Simulation summary

compound & space group & system & theory & result \\
\hline
Ba$_2$PtO$_4$ & I4/mmm & - & DFT-r2SCAN & interband ε2 (0.5 eV) 0.08; interband ε2 (0.75 eV) 0.57; interband ε2 (1 eV) 0.69; interband ε2 (1.25 eV) 1.0; interband ε2 (1.5 eV) 1.9; interband ε2 (2 eV) 5.1 \\
Y$_2$Zr & I4/mmm & - & DFT-r2SCAN & resistivity times mean free path along worst axis 28.8 ×10⁻¹⁶ Ω m² \\
Sr2SeS & R3m & - & r2SCAN+rVV10 & mean Bader charge (Sr) 1.50 e; mean Bader charge (Se) -1.48 e; mean Bader charge (S) -1.53 e \\
K$_2$BaMo$_2$O$_8$ & R$\bar{3}$m & - & DFT-r2SCAN & hole mass (in the ab plane) 4.2 m_e; hole mass (along c) 35 m_e \\
MnIrO4 & Cmmm & 193Ir Mössbauer spectrum & DFT-r2SCAN & isomer shift against Ir metal (Ir) -0.38 mm/s \\
K6Mg2O5 & C2/m & - & DFT-r2SCAN & formation energy -1.7 eV/atom \\
Rb$_2$LiNiF$_6$ & I4/mmm & - & r2SCAN+U & electron mass (in the ab plane) 7.0 m_e \\
Na$_3$CmO$_4$ & Fmmm & - & DFT-r2SCAN & theoretical band gap 0.0 eV \\